Simulation summary

an O vacancy near the interface of amorphous Al2O3 on ZnO(11-20), 3.8 Å into the ZnO from interface 1, at a site bonded to 4 Zn
functional: hybrid DFT (HSE06)
remark: one site in one model; this method missed its lab check
isotropic hyperfine coupling constant A_iso of the 67Zn nucleus with the most spin density, charge state +1: 83.4 MHz

amorphous InGaZnO4 with a low mass density of 4.75 g cm⁻³, O atom (neighbours Ga at 1.87 Å (which has 4 O), Ga at 1.88 Å (4 O), Zn at 1.91 Å (4 O)), no defects, quench #5, broadening = 1 eV, energy calibrated to expt. ZnO peak
functional: r2SCAN with a full core hole
remark: such values missed their lab check; a learned potential made the glass
O K-edge absorption threshold (taken at a cross-section of 0.25 Mb): 532.72 eV
centre of gravity of the oxygen K-edge X-ray absorption spectrum over 528–548 eV: 538.70 eV
oxygen K-edge absorption peak energy (1st of 3 peaks): 535.2 eV
hν at the 2nd of 3 O K-edge absorption maxima: 537.8 eV
photon energy at the 3rd of 3 O K-edge absorption maxima: 544.3 eV

a shorted capacitor of polar (Pca21) ZrO2 (001) between CoAl(110) electrodes, 8 cation planes thick, CsCl-type CoAl strained to fit the film, abrupt single-domain model, polarization counted from cubic fluorite, polarized from bottom to top, with one O moved from the film's outermost layer into the electrode at the bottom interface, one per 80 Å², neutral cell
functional: r2SCAN+rVV10
remark: not checked against measurements; the electrode is strained by up to 6.5%
shortest vacancy–Zr distance after geometry optimization: 1.97 Å
shortest vacancy–O distance after geometry optimization: 2.30 Å
shortest vacancy–Co distance after geometry optimization: 1.72 Å
shortest vacancy–Al distance after geometry optimization: 1.98 Å
distance from the moved O to the nearest O (after relaxation): 2.55 Å
optimised nearest-neighbour separation of the displaced oxygen from cobalt: 1.94 Å

the reaction Si3H8* → SiH3SiH2* + SiH3* on Si-terminated MnP-type RhSi(011) (axes b < a < c) precovered with 10.1 F per nm², 1.58 nm² cell
functional: RPBE//rev-vdW-DF2
remark: the surface itself rearranges; the layer rearranges into a lower form than its reference; the layer has a lower arrangement that the search missed; counts from the reactant's rearranged layer; the top may be too high, as its layer is in a higher form than the reactant's; may include a further rebuilding of the surface; only an estimate, as no saddle converged; the reactant is unbound in this method, so this means little
forward activation barrier from the adsorbed reactant: 1.67 eV

amorphous In-Zn oxide (In:Zn = 1:3), O atom (bonded to 2 In and 2 Zn; 3.39 Å from the defect) at an O vacancy holding one H (charge +1; as H on metal; the missing O was bonded to 3 In and 1 Zn; nearest metals In at 2.0 Å, In at 2.3 Å, Zn at 2.6 Å, In at 2.7 Å and In at 3.6 Å)
functional: DFT (r2SCAN)
remark: not checked against measurements; a learned potential made the glass; without the cell's charged background, about 0.2 eV higher per unit of positive charge; with the core hole its sign may differ
initial-state O 1s core-level binding energy shift relative to the O average in the defect-free film: 0.08 eV
initial-state contribution to the O 1s binding energy shift, referenced to the same atom with no defect present: 0.03 eV

w-AlN, complex formed by a substitutional Ti impurity at the Al site and an interstitial H atom, charge -1, spin 1/2, about Cs symmetry, nucleus: N with 3 Al at 1.85 to 1.87 Å and 1 Ti at 2.09 Å, 2.09 Å from the atom with the most spin
functional: hybrid DFT (HSE06)
isotropic part of the nitrogen-14 hyperfine tensor: -2.66 MHz
axial part b of the ¹⁴N hyperfine interaction (A∥ = a_iso + 2b): 1.02 MHz
e²Qq/h (¹⁴N): 0.62 MHz
quadrupole asymmetry parameter: 0.24
net spin within the atom's Voronoi cell: 0.020 electrons
atomic s spin population ρ_s (PAW sphere): -0.001 electrons

freestanding Hf0.5Zr0.5O2 membrane with (001) faces and 6 cation layers, derived from the monoclinic P21/c polymorph, Hf and Zr in alternate planes, 2×1 cell, bare, doped with 1 La for Hf and 1 interstitial H per 53 Å² cell, dopants in the outermost cation layer at the face with the lower vacuum level before doping
functional: r2SCAN+rVV10
remark: not checked against measurements
mean effective coordination number (ECoN) of La: 5.7
average nearest-neighbor bond length of La: 2.447 Å
average Bader charge on the lanthanum atoms: 2.22 e
distance between the closest pair of La and H atoms: 2.98 Å
average change in bond vectors far from the dopants: 0.03 Å

Ge in P63/mmc, hexagonal-diamond structure, in tension along [10-10], other stresses relaxed
functional: HSE06 on r2SCAN geometries
remark: the same calculation in r2SCAN missed its lab check
ideal tensile strength estimated at the r2SCAN peak strain: 15.6 GPa

layered hexagonal phase of ZnO containing lithium at 8.33% and yttrium at 8.33% of the cation sites, constrained to stay flat, cell and ions relaxed to zero stress, single Zn40Li4Y4O48 SQS cell
functional: DFT-PBEsol
remark: not checked against measurements
energy above the wurtzite phase: 72.1 meV per formula unit

the Si-terminated fluorite CoSi2(111) / 7 atomic planes of N-terminated rock-salt TaN(111) / Si-terminated fluorite CoSi2(111) junction, listed from the bottom up, matched at 9:13:9 surface cells, strained by up to 0.4%, each crystal's close-packed rows turned from the last one's by 14° then 14°, the two leads aligned
functional: LAK + Landauer transport
remark: the same calculation in r2SCAN missed its lab check on sharp joins of pure metals; an idealized interface; a form of nearly equal energy has another resistance; a layer is distorted or partly rebuilt; tunneling, so only an order of magnitude
Sharvin-corrected specific resistance: 205 fΩ m²
⟨R⟩, average electron reflection probability: 99.4 %
G/A (Landauer): 0.004860 ×10¹⁵ S/m²

gas-phase dissociative ionization e⁻ + PCl2(SMe) → PCl2 + SMe⁺ (rearranged) + 2 e⁻
functional: CCSD(T)//ωB97X-D3(BJ)
remark: not checked against measurements
E_th (thermochemical, 0 K): 10.53 eV

GaAs(110) with one OH on each top Ga and one H on each top As, recoil ejection of AsH from the surface, one run with AsH recoiling as a unit at an initial 8.669 eV along the outward normal, bound to the surface by 3 As–Ga bonds, its As starting 2.08 Å below the uppermost atom, 1.35 nm² supercell at 0 K
functional: r2SCAN molecular dynamics
Δz of AsH at 11.8 fs: 0.540 Å
Δz of AsH at 23.8 fs: 1.06 Å
Δz of AsH at 35.8 fs: 1.51 Å
Δz of AsH at 51.66 fs: 2.02 Å
Δz of AsH at 69.79 fs: 2.51 Å
Δz of AsH at 93.94 fs: 3.03 Å

Ti on Al's site near the interface of amorphous Al2O3 on amorphous InGa3Zn2O8, 0.0 Å into the amorphous InGa3Zn2O8 from interface 1, at a site bonded to 5 O
functional: hybrid DFT (HSE06)
remark: one site in one model; shallow levels aren't counted
equilibrium charge state over the entire bandgap of amorphous InGa3Zn2O8: 1 e

m-ZrO2, complex formed by a substitutional C impurity at the O site and a substitutional N impurity at the O site, charge 0, spin 1/2, on the O site with 4 Zr at a mean 2.21 Å and the O site with 3 Zr at a mean 2.09 Å, about C1 symmetry, nucleus: Zr with 5 O at 2.05 to 2.20 Å, 1 N at 2.11 Å and 1 C at 2.17 Å, 2.11 Å from the atom with the most spin
functional: DD-PBE0 on HSE06 geometries
remark: this charge is never the stable one
net spin within the atom's Voronoi cell: 0.000 electrons

HfO2:La (Pca2₁, 6.25% cation-site substitution, 1.56% of O sites vacant for charge balance), Hf30La2O63 SQS supercell, one configuration, matched to the polar phase's (001) plane at +1% biaxial strain, own lowest-energy orientation
functional: DFT (r2SCAN)
remark: not checked against measurements
relative energy (polar Pca2_1 film = 0): -5.5 meV per formula unit

amorphous In-Ga oxide (In:Ga = 1:2), O atom (neighbours Ga at 1.85 Å (which has 4 O), Ga at 1.90 Å (3 O), Ga at 1.93 Å (4 O); 2.2 Å from the defect) at an O vacancy (charge 0; the missing O was bonded to 4 Ga; nearest metals Ga at 1.8 Å, Ga at 2.1 Å, Ga at 2.3 Å, Ga at 2.3 Å and Ga at 3.2 Å)
functional: r2SCAN with half a core hole
remark: such values missed their lab check; a learned potential made the glass
O K-edge NEXAFS onset shift referenced to the same atom without the defect: -0.40 eV
O K-edge NEXAFS centroid shift referenced to the same atom without the defect: -0.19 eV